DFT results

Crystal  Symmetry  Method  Result
intermetallic Ti<sub>4</sub>MoBi  C2/m, monoclinic  DFT-r2SCAN  mean Bader charge on titanium atoms 0.65 e; mean Bader charge on molybdenum atoms -1.37 e; mean Bader charge on bismuth atoms -1.23 e
Sc<sub>5</sub>Ge<sub>2</sub>Te<sub>2</sub>  Cmce, orthorhombic  DFT-r2SCAN  mean Bader charge on scandium atoms 1.44 e; mean Bader charge on germanium atoms -2.05 e; mean Bader charge on tellurium atoms -1.55 e
intermetallic Y<sub>2</sub>Co<sub>2</sub>Al  C2/c, monoclinic  DFT-r2SCAN  mean Bader charge on yttrium atoms 1.50 e; mean Bader charge on cobalt atoms -1.65 e; mean Bader charge on aluminum atoms 0.30 e
Hf6MoPt  I4/mmm  DFT-r2SCAN  mean Bader charge on hafnium atoms 0.54 e; mean Bader charge on molybdenum atoms -1.03 e; mean Bader charge on platinum atoms -2.20 e